DFT results

Within r2SCAN+rVV10, one adsorbed silver atom at a step with a triangular microfacet (B type) on the (0001) surface of osmium is found to have a shortest distance to an Os atom at the bottom of the step of 2.75 Å, a q_Bader at the step foot of 0.08 e and an absolute Hirshfeld spin magnetic moment at the base of the step of 0.00 μB.